| Compound | Functional | Remark | Result |
|---|---|---|---|
| kagome CoSn(0001) deposited on cubic scandium monoselenide (100) | r2SCAN+rVV10 | - | work of separation 2.13 J/m²; shortest distance across 2.21 Å; contact potential 1.70 eV |
| α-W(100) deposited on orthorhombic SrSi$_6$N$_8$(100), lattice match 3 | r2SCAN+rVV10 | this method failed a lab check: work of separation | work of separation 3.68 J/m² |
| P42/mnm MgF2(110) on P3121 BaZnO2(10-10) | r2SCAN+rVV10 | - | work of separation 1.39 J/m²; shortest distance across 2.03 Å; interface dipole 1.77 eV |
| cubic calcium sulfide (100) deposited on monoclinic alumina(100) | r2SCAN+rVV10 | - | work of separation 0.366 J/m²; shortest distance across 2.94 Å; interface dipole 0.292 eV |
| monolayer germanium diiodide stacked on monolayer germanium monosulfide | r2SCAN+rVV10 with HSE06 band edges | - | electron barrier from the lower sheet into the upper -0.505 eV |
| Sc-doped Al at 600 K | r2SCAN | - | volume added per dissolved atom 8.39 Å³ |
| gallium(010) contact to single-layer tin monoxide | r2SCAN+rVV10 | - | unrelaxed work of separation 0.897 J/m²; spacing 2.42 Å; work function of the contact 4.87 eV; change of vacuum level on adding the sheet -1.03 eV |
| monolayer ZrS3 on PtTe2 | r2SCAN+rVV10 | - | unrelaxed work of separation 0.329 J/m²; spacing 3.20 Å; work function of the contact 4.40 eV; change of vacuum level on adding the sheet 0.383 eV |
| A15 trichromium silicide (100) deposited on orthorhombic dicobalt silicide (100) | r2SCAN+rVV10 | - | work of separation 5.20 J/m²; shortest distance across 2.15 Å; contact potential 0.0829 eV |
| orthorhombic bismuth vanadate (010) deposited on hafnium oxide (001) [Pbca], lattice match 3 | r2SCAN+rVV10 | - | work of separation 1.45 J/m²; shortest distance across 1.98 Å; interface dipole -0.881 eV |
| tetragonal tin(110) deposited on tetragonal dihafnium silicide (211), lattice match 4 | r2SCAN+rVV10 | - | work of separation 2.34 J/m²; shortest distance across 2.65 Å; contact potential 0.331 eV |
| orthorhombic Ca$_3$GeO(110) deposited on trigonal MgAl$_2$C$_2$(0001) | r2SCAN+rVV10 | - | work of separation 1.59 J/m²; shortest distance across 1.76 Å; interface dipole 0.117 eV |